Calculated properties

With DFT-r2SCAN, we obtain for an Y₃Ag₂Al(110) slab (P4/mmm, #123) (10.1 Å film) a work function φ of 3.47 eV.

With PBEsol+SOC, we obtain for a CoNiCu₃Al₅(110) slab (P4mm, #99) (6.2 Å film) (remark: doubtful) a work function φ of 4.77 eV.